Computed values

| Compound | Symmetry | Method | Remark | Formation energy from the elements [eV atom⁻¹] | measured |
|---|---|---|---|---|---|
| SnMo3S6Te2 | P3m1 | r2SCAN+D3(BJ) | - | -0.58 | - |
| L21 VCo$_2$Sn | - | DFT (LDA) | doubtful | -0.12 | - |
| La3SO3 | R-3 | DFT (r2SCAN) | - | -3.39 | - |
| Nb1 Pt2 S1 Se5 | Cm, No. 8 | r2SCAN+D3(BJ) | - | -0.58 | - |
| CuBiTe2 | I-42d | PBEsol+D3(BJ) | doubtful: it includes the strain energy of another functional's geometry | 0.14 | CuBiTe2 (phase not stated): formation enthalpy = -61.3 kJ/mol (298 K, EMF) |
| Be1 Hg1 Pb1 Se4 | Ama2, No. 40 | MACE-MPA-0 (machine-learned potential) | - | -0.28 | - |
| UO$_2$F$_2$ (uranium difluoride dioxide) | R$\bar{3}$m, No. 166 | SevenNet-l3i5+D3(BJ) (machine-learned potential) | - | -3.19 | formation enthalpy = -1648.1 kJ/mol (298 K) |
| Ca3LaTe4 | Cmmm | DFT (PBEsol) | - | -1.61 | - |
| Ga2AlPS3 | Cm | DFT (LDA) | doubtful: it includes the strain energy of another functional's geometry | -0.76 | - |
| Ca1 O6 Ra1 Sb1 Sc1 | F$\bar{4}$3m, No. 216 | DFT (PBEsol) | - | -2.69 | - |
| Ba8 Cd3 Cu3 Zn2 | P1, No. 1 | DFT (PBEsol) | - | -0.11 | - |
| Ru2 Si1 | Fm$\bar{3}$m, No. 225 | DFT (r2SCAN) | - | -0.14 | - |
| B4 Fe3 Mo1 | P$\bar{1}$, No. 2 | DFT (r2SCAN) | - | -0.26 | - |
| Mg1 P1 Rh5 | P4/mmm, No. 123 | DFT (r2SCAN) | - | -0.40 | - |
| Cu1 In2 Na1 Se4 | I$\bar{4}$2m, No. 121 | MACE-MPA-0 (machine-learned potential) | - | -0.61 | - |
| Co1 Pt1 Sn1 | C2/m, No. 12 | DFT (r2SCAN) | doubtful: it includes the strain energy of another functional's geometry | -0.11 | - |